Computed values

GaCuDy2 [No. 123], uniaxially strained by -2.25% along [001], zero transverse strain
functional: HSE06
remark: not the ground state
computed band gap: 0.00 eV

Sc2Si2O7 [Fd-3m], on the lattice of Sc2Ti2O7
functional: r²SCAN0
computed smallest direct gap: 6.200 eV

Ti6C3S2 [No. 12], (100) in-plane biaxial strain of -1%
functional: MACE-MPA-0 (machine-learned potential)
volume: 12.9 Å³ per atom

Te2SeSO8 [No. 8], uniaxial [010] strain of +0.5%
functional: GLLB-SC
remark: doubtful
hole mass (harmonic mean over directions): 4.094 m_e

AuAgS [No. 15]
functional: r²SCAN+D3(BJ)
hole mass (harmonic mean over directions): 0.319 m_e

NiAg2CuSn4 [C2/m]
functional: r2SCAN
mean distance from the Ag site to its 8 nearest neighbours: 2.841 Å

YFeGa [P4/nmm], -2% biaxial strain in the (110) plane
functional: r2SCAN
reflectance at 589 nm: 50.44 %
refractive index at 589 nm: 2.724
extinction coefficient at 589 nm: 2.849
refractive index at 193 nm: 1.613
extinction coefficient at 193 nm: 1.964

AgSrBaAs [No. 216]
functional: PBEsol
Poisson's ratio (Hill average): 0.246
longitudinal speed of sound in a polycrystal: 3.496 km/s
transverse speed of sound in a polycrystal: 2.029 km/s
elastic Debye temperature: 218.3 K

Al3CuCo2 [No. 123], (100) in-plane biaxial strain of -0.75%
functional: LDA
computed band gap: 0.00 eV

CuPtCo4 [No. 174]
functional: PET-OMat-S (machine-learned potential)
elastic constant C44: 67.79 GPa
Poisson's ratio (Hill average): 0.317
longitudinal speed of sound in a polycrystal: 5.051 km/s
transverse speed of sound in a polycrystal: 2.616 km/s
elastic Debye temperature: 381.8 K

Mo2Ta [No. 65]
functional: r2SCAN
density: 12.62 g/cm³
mean distance to the nearest neighbour: 2.750 Å
lattice constant a: 4.534 Å
lattice constant b: 13.56 Å
lattice constant c: 3.194 Å
mean distance from the Mo site to its 8 nearest neighbours: 2.766 Å

BiZnAg [No. 12]
functional: optB88-vdW
computed band gap: 0.00 eV